Simulation summary

According to HSE06, interstitial In near the a-HfO2/a-In3GaZn2O8 interface (5.3 Å into the amorphous HfO2 from interface 1, bonded to 6 O at charge +3, bonded to 1 Hf + 4 O at charge +1) (remark: one site in one model; one charge is only metastable; includes a wider rearrangement of the stack; the defect moves or rebonds away from this site; not converged with the cell's size; its depth differs with its charge; this method missed its lab check; includes rebonding) has a vertical charge transition level above the VBM of amorphous In3GaZn2O8 (charge +2 → +3) of 1.03 eV, a lattice relaxation energy following the vertical +2 → +3 transition of 1.66 eV and a configuration coordinate displacement ΔQ for the +3/+2 transition of 23.4 amu^½ Å.